Calculated properties

We ran optB88-vdW//r2SCAN+rVV10 on tricarbonyl(trimethylenemethane)ruthenium adsorbed on a full inhibitor layer of trimethoxy(phenyl)silane (bound by SiPh(OMe)3 + H* → SiC8H11O2* + CH4O; 2.1 per nm²), less one molecule per cell, on amorphous SiO2 surface bearing 4.1 OH groups per nm² (slab cell with a surface area of 1.45 nm²) (remark: not checked against measurements; one patch of a glass that a learned potential made; the reference layer relaxed to a lower form; the slab has a lower form) and found that its adsorption energy of the intact molecule, negative when bound is -0.99 eV.